crystal  space group  system  observed  functional  remark  result
CsYbS2  P63/mmc, hexagonal  -  -  r2SCAN+rVV10  -  atomic volume 27.9 Å³/atom
In2SnTe  I-42d  Li on In's site  -  the study of a defect (r2SCAN+rVV10, against HSE06's band edges)  -  defect formation energy at mid-gap under the most favorable growth conditions 1.39 eV
Zr3Cu4Si4  Immm, orthorhombic  -  -  r²SCAN  -  atomic volume 14.8 Å³/atom
MgPt7  Fm-3m, cubic  -  -  r²SCAN  -  atomic volume 15.2 Å³/atom
InGa2AlO6(110) slab  C2/c, monoclinic  -  -  r²SCAN  -  IP 6.96 eV
Sr2Bi2Se5  P-3m1, trigonal  -  -  r2SCAN+rVV10  -  net magnetic moment μ 0.00 Bohr magnetons per atom
CO2  Pa-3  interstitial H  -  r2SCAN+rVV10, against HSE06's band edges  -  trap depth of the deepest defect level, relative to the nearest band edge 3.87 eV; donor CTL below the CB minimum 4.87 eV; acceptor charge transition level referenced to the VBM 5.35 eV; formation energy of interstitial H⁺ with the Fermi level at the valence band maximum -1.22 eV
Cu4TeSe5  Pmmn  -  -  r²SCAN  -  lowest E_f (antisite pair) 0.43 eV
Zr3O3N2  Cmcm, orthorhombic  Ni interstitial  -  the study of a defect (r2SCAN, against HSE06's band edges)  -  interstitial formation energy at mid-gap (elemental reference) 1.38 eV
KAg7Rh8S16  Cm  -  -  r²SCAN  -  G-modulus 23 GPa; Young's modulus 63 GPa
TaNi5  Cmmm, orthorhombic  -  -  r²SCAN  -  atomic volume 11.5 Å³/atom
Nb2CrB2(201) slab  P4/mbm, tetragonal  -  -  r²SCAN  -  r²SCAN adsorption energy of H -1.09 eV; r²SCAN adsorption energy of OH -2.137 eV; r2SCAN adsorption energy of H relative to that of OH 1.04 eV
Ca3Cd3Ga8  Immm  (011) surface  -  r²SCAN  -  surface energy 0.81 J/m2
AgInSeS  I212121, orthorhombic  -  -  HSEsol  -  net magnetic moment μ 0.00 Bohr magnetons per atom
Cd2Ga2O5  R3m, rhombohedral  -  -  r²SCAN  -  atomic volume 12.6 Å³/atom
HoNi2Al5  Immm  interstitial F  -  r²SCAN  4f moments left out  binding energy of an extra fluorine atom to the host lattice 3.25 eV; change in cell volume induced by one extra fluorine atom 9.8 Å³; change in total magnetic moment of the cell on adding one F atom 0.00 Bohr magnetons
MgSnAsP  I212121, orthorhombic  -  -  r²SCAN  -  net magnetic moment μ 0.00 Bohr magnetons per atom
zincblende CdSe  -  start: r²SCAN  band gap = 1.7 eV (sphalerite, 300 K, direct)  G₀W₀@r2SCAN  -  lowest direct QP gap from one-shot GW starting from r2SCAN 1.74 eV; lowest direct bandgap relative to the fundamental bandgap (one-shot GW from r2SCAN) 0.00 eV
Hf4Co2Cd5  P2/m, monoclinic  He interstitial  -  r²SCAN  -  binding energy of an extra helium atom to the host lattice -1.36 eV; change in cell volume induced by one extra helium atom 5.9 Å³; change in total magnetic moment of the cell on adding one He atom 0.00 Bohr magnetons
MgCdZn2Se4  I-42m  (001) surface  -  r2SCAN+rVV10  -  surface energy 0.64 J/m2
Y7ZnIn8Te16  Cm, monoclinic  -  -  HSEsol  -  calculated energy gap 0.00 eV
ZnO  -  C interstitial  -  r2SCAN, against HSE06's band edges  -  trap depth of the deepest defect level, relative to the nearest band edge 1.24 eV
Cu2In2SeS3  C2, monoclinic  -  -  the study of doping limits (r2SCAN, against HSE06's band edges)  -  depth of the n-type pinning level below the bottom of the conduction band -0.25 eV; VBM-referenced Fermi energy at the hole-doping limit -0.16 eV; larger of the doping-limit offsets EC − E_lim(n) and E_lim(p) − EV -0.16 eV
ordered Mg0.25Hg0.75Se  P-43m, cubic  Na interstitial  -  the study of a defect (r2SCAN+rVV10, against HSE06's band edges)  -  defect formation energy at mid-gap under the most favorable growth conditions -0.11 eV; interstitial formation energy at mid-gap (elemental reference) -1.89 eV
Co3Ni4  I4/mmm, tetragonal  -  -  r²SCAN  -  atomic volume 10.6 Å³/atom
Hf14ZrVO32  P1, triclinic  -  -  r²SCAN  -  G-modulus 98 GPa; Young's modulus 253 GPa
CaLa2Mn6Rh7O24  R-3, rhombohedral  -  -  HSE06  the magnetic order is undecided  largest local moment 3.30 Bohr magnetons; magnetization 0.03 T; energy of the lowest non-ferromagnetic order relative to the ferromagnetic state -8 meV per magnetic atom
CaMgSiO4 olivine(100) slab  -  -  -  r²SCAN  -  surface energy 1.17 J/m2
NaBeAs  P4/nmm, tetragonal  -  -  HSE06  -  calculated energy gap 1.97 eV
La4MgTi3O12  P-1, triclinic  -  -  r²SCAN  -  incompressibility 164 GPa
Mg7Ga  P-6m2  (0001) surface  -  r²SCAN  -  r²SCAN adsorption energy E_ads of molecularly adsorbed H2 -0.07 eV
CoAl4  Cmmm, orthorhombic  F interstitial  -  r²SCAN  -  change in cell volume induced by one extra fluorine atom 9.5 Å³; change in total magnetic moment of the cell on adding one F atom 0.00 Bohr magnetons